First-principles data

Within DFT-HSE06, Lu substituting for Sn in pyrite-type SnO2 (space group Pa-3) (1 in 8) is found to have a calculated largest gap near E_F of 2.656 eV, a calculated electronic gap between occupied and empty levels of 0.000 eV, a net spin magnetic moment per cell of 1 μ_B and a maximum local spin moment of 0.100 μ_B. As measured, SnO2 (P42/mnm) has a band gap of 3.5 eV (n-type electrode).
Within DFT-r2SCAN, a neutral Zr-on-Hf antisite (site 2 of 2) in Hf3Zr2S8Te2 (space group P-3m1) (45-atom cell, from the pure elements) (remark: doubtful: it includes the strain energy of another functional's geometry) is found to have a formation energy of 0.0 eV.